First-principles data

Q: What does r2SCAN meta-GGA give for BaCrS2(100) surface (P4/nmm) (terminated by BaCrS2 over BaCrS2)?
A: The isotropic surface stress f (tensile positive) is 1.1 N/m.

Q: What does r2SCAN meta-GGA give for the (001) surface of ScNiAl2 (Cmcm) (ending in Al over ScNi)?
A: The isotropic surface stress f (tensile positive) is 1.5 N/m.

Q: What does r2SCAN meta-GGA give for YRu4B4(101) surface (I41/acd) (terminated by B over Ru)?
A: The isotropic surface stress f (tensile positive) is 1.4 N/m.

Task: estimate the r2SCAN meta-GGA result for Mn3Co4Ge(114) surface (I4/mmm) (terminated by Mn3Co4Ge over Mn3Co4Ge).
Answer: isotropic surface stress f (tensile positive) -0.7 N/m

Task: estimate the r2SCAN meta-GGA result for rock salt PaN(111) surface (terminated by a half-occupied layer of N over Pa).
Answer: isotropic surface stress f (tensile positive) 1.0 N/m

Task: estimate the r²SCAN+rVV10 result for ordered CdTe0.5Se0.5(112) surface (P-4m2) (terminated by Cd over CdTeSe).
Answer: isotropic surface stress f (tensile positive) 0.3 N/m

Q: What does r2SCAN meta-GGA give for Ni2In3(0001) surface (P-3m1) (terminated by In over Ni)?
A: The isotropic surface stress f (tensile positive) is 2.1 N/m.

Q: What does r2SCAN meta-GGA give for Sc2GeS4(001) surface (Pnma) (terminated by S over Ge)?
A: The isotropic surface stress f (tensile positive) is 0.5 N/m.